## Pd4CoCu3O8 [R-3m]
SOGGA11 results
remark: doubtful: it includes the strain energy of another functional's geometry
formation energy referenced to the R-3m phases of PdCoO2 and PdCuO2: -0.644 meV per atom